DFT results

Q: What does DFT (PBEsol) give for GeLaPRu2 (space group I4mm) (cell parameters taken from SrRu2GeP)?
A: The electrical resistivity at 300 K is 28 μΩ cm.